Calculated properties

crystal	space group	system	functional	work function φ [eV]
CrB-type VB	Cmcm, orthorhombic	(100)-oriented surface, d_slab = 4.5 Å	PBEsol	4.19
TaSn	-	(001)-oriented slab, approximately 11 Å thick, with Pb on the outermost Sn sites	r2SCAN	3.98
HfTa2Al2	P4/mbm, tetragonal	(100)-oriented surface, d_slab = 10.7 Å	HISS	4.17
D019 WIr3	-	(10-11)-oriented surface, d_slab = 16.1 Å	LDA	4.92
TiAl3	-	(111)-oriented slab, approximately 11 Å thick, with Co on the outermost Al sites	BEEF-vdW	4.25
Zr2Ti2BiSb	I4mm, tetragonal	(100)-oriented surface, d_slab = 4.0 Å	PBEsol	3.72
W2Pt3Pd	Pmm2, orthorhombic	(110)-oriented surface, d_slab = 9.0 Å	HSE06	5.34
Pd5S2	C2/c, monoclinic	(001)-oriented surface, d_slab = 10.7 Å	r2SCAN	5.16